Calculated properties

Q: What does DFT (r2SCAN) give for monoclinic Ni11Bi3As10 [P2_1/m]?
A: The total magnetic moment per atom is 0.0 μB/atom.

Task: estimate the DFT (r2SCAN) result for orthorhombic BaCu5S4 [Imm2].
Answer: total magnetic moment per atom 0.0 μB/atom

Q: What does DFT (r2SCAN) give for cubic Ra2DyNbO6 [Fm-3m] (remark: 4f moments left out)?
A: The total magnetic moment per atom is 0.0 μB/atom.

Q: What does DFT (r2SCAN) give for cubic Gd2Ir6B [Fm-3m] (remark: the magnetic order is undecided)?
A: The total magnetic moment per atom is 0.0 μB/atom.

Task: estimate the DFT (r2SCAN) result for tetragonal LaAlGe [I4_1md].
Answer: total magnetic moment per atom 0.0 μB/atom

Q: What does DFT (r2SCAN) give for tetragonal Mn7Hg2Al10 [P4/nmm]?
A: The total magnetic moment per atom is 0.0 μB/atom.

Task: estimate the DFT (PBE) result for BaCaBi [I4/mmm].
Answer: total magnetic moment per atom 0.0 μB/atom

Task: estimate the r2SCAN+rVV10 result for rhombohedral La2TeBr2 [R-3m].
Answer: total magnetic moment per atom 0.0 μB/atom

Q: What does DFT (r2SCAN) give for Li2TiF6 [P-31m]?
A: The total magnetic moment per atom is 0.0 μB/atom.

Task: estimate the r2SCAN+rVV10 result for cubic WTc2Si [Fm-3m].
Answer: total magnetic moment per atom 0.0 μB/atom

Task: estimate the rev-vdW-DF2 result for rhombohedral Ti2CF2 [R-3m].
Answer: total magnetic moment per atom 0.0 μB/atom

Task: estimate the r2SCAN+rVV10 result for La2AuO2 [I4/mmm].
Answer: total magnetic moment per atom 0.0 μB/atom

Task: estimate the r2SCAN+rVV10 result for monoclinic TlInCl6 [C2].
Answer: total magnetic moment per atom 0.0 μB/atom

Q: What does DFT (r2SCAN) give for hexagonal CsThAu4 [P6/mmm]?
A: The total magnetic moment per atom is 0.0 μB/atom.

Q: What does r2SCAN+U give for trigonal PbNiTeO6 [P312]?
A: The total magnetic moment per atom is 0.0 μB/atom.

Q: What does r2SCAN+rVV10 give for tetragonal CdThV2O8 [I-4m2]?
A: The total magnetic moment per atom is 0.0 μB/atom.